Within PET-MAD-S 1.6 (machine-learned potential), wurtzite HgTe (P6_3mc) is found to have a lowest ω_opt(Γ) (< 0 if imaginary) of 22.21 cm-1.